Computed values

At the r²SCAN level, calciborite (calcium metaborate) (Pccn) shows a calculated least direct gap of 6.74 eV. At the r²SCAN level, rhombohedral zinc thioaluminate (R32) shows a calculated least direct gap of 2.95 eV. According to r2SCAN+D4, tetragonal LiGa$_4$GeSb$_3$ (P$\bar{4}$2m) has a calculated least direct gap of 0.43 eV. At the HSE06 level, orthorhombic CdAlSbSe (Pca2$_1$) shows a calculated least direct gap of 1.78 eV. At the r2SCAN+rVV10 level, triclinic ZrAs$_2$O$_5$ (P$\bar{1}$) shows a calculated least direct gap of 3.53 eV. At the r2SCAN+rVV10 level, Al₃BiO₆ (C2/c, no. 15) shows a calculated least direct gap of 3.68 eV. At the r²SCAN level, triclinic HfNb$_2$O$_5$ (P$\bar{1}$) shows a calculated least direct gap of 0.36 eV. At the HSE06 level, Mg4Si2O7(OH)2·H2O (Cm) shows a calculated least direct gap of 6.48 eV.